PbHgNa2Li4 in P4/mmm, +0.8% biaxial strain parallel to (001) by PET-OMAD-S (machine-learned potential) → E_strained − E_unstrained 0.252 meV atom⁻¹, mean biaxial stress (tension positive) 0.256 GPa
Ga3In2AlAs6 in P31m, under +4.5% shear between [11-20] and [0001] by PBEsol → E_strained − E_unstrained 4.233 meV atom⁻¹, shear stress 1.226 GPa
Cr2Se3 in R-3, +2.25% uniaxial strain parallel to [0001] by SevenNet-0 (machine-learned potential) → E_strained − E_unstrained 1.829 meV atom⁻¹, stress along the uniaxial loading direction (positive for tension) 1.288 GPa
half-Heusler BiCoZr, -1.5% [001] uniaxial strain, lateral dimensions fixed by PBEsol → E_strained − E_unstrained 3.749 meV atom⁻¹, stress along the uniaxial loading direction (positive for tension) -4.160 GPa
Mg5ZnO6 in C2/m, +2% biaxial strain in the (001) plane by PET-MAD-S 1.6 (machine-learned potential) → E_strained − E_unstrained 7.740 meV atom⁻¹, mean biaxial stress (tension positive) 6.368 GPa
NbFePb2O6 in P4/mmm, -0.5% biaxial strain parallel to (100) by SevenNet-0 (machine-learned potential) → E_strained − E_unstrained 0.558 meV atom⁻¹, mean biaxial stress (tension positive) -1.347 GPa
Al4GaInN6 in Cm, -2.25% [010] uniaxial strain, lateral dimensions fixed by SevenNet-l3i5 (machine-learned potential) → E_strained − E_unstrained 5.990 meV atom⁻¹, stress along the uniaxial loading direction (positive for tension) -7.476 GPa
SrBa3O4 in Pm-3m, under +0.75% shear between [110] and [001] by LDA → E_strained − E_unstrained 0.127 meV atom⁻¹, shear stress 0.291 GPa
GeSi4C4Sn in R3m, +1.6% biaxial strain in the (0001) plane by revPBE+D3(BJ) (remark: doubtful) → E_strained − E_unstrained 7.159 meV atom⁻¹
CoMnV2As2 in R3m, -4.5% biaxial strain parallel to (11-20) by PBE+U → E_strained − E_unstrained 64.32 meV atom⁻¹, mean biaxial stress (tension positive) -17.53 GPa
demicheleite-(Cl) (BiSCl), -4.5% uniaxial strain parallel to [010] by CHGNet 0.3.0+D3(BJ) (machine-learned potential) (remark: doubtful: it relaxed to a cell whose proportions differ from the given one's by over 8%) → E_strained − E_unstrained 3.564 meV atom⁻¹, stress along the uniaxial loading direction (positive for tension) -1.120 GPa
BiTi8O7 in Cmmm, -1.2% biaxial strain parallel to (001) by MACE-MPA-0 (machine-learned potential) → E_strained − E_unstrained 2.043 meV atom⁻¹, mean biaxial stress (tension positive) -2.121 GPa
ZrHfO4 in Pc, -1% uniaxial strain parallel to [100] by r2SCAN → E_strained − E_unstrained 0.817 meV atom⁻¹, stress along the uniaxial loading direction (positive for tension) -2.224 GPa
In2NiLa in Cmmm, under +1.5% shear between [001] and [100] by PET-OMat-S (machine-learned potential) → E_strained − E_unstrained 0.464 meV atom⁻¹, shear stress 0.398 GPa
Ni3MgO4 in R-3m, -1.2% biaxial strain parallel to (11-20) by rigid-ion Morse (force field) → E_strained − E_unstrained 3.190 meV atom⁻¹, mean biaxial stress (tension positive) -4.675 GPa
TlIn3SbBi3 in Amm2, -1.5% biaxial strain in the (001) plane by r2SCAN → E_strained − E_unstrained 2.281 meV atom⁻¹, mean biaxial stress (tension positive) -0.688 GPa